Simulation summary

Calculations on Pb2I3Br (space group P-3m1) (on the lattice of Ba2I3Br) with DFT (r2SCAN) (remark: doubtful) yield a hole mass (harmonic mean over directions) of 1.312 m_e.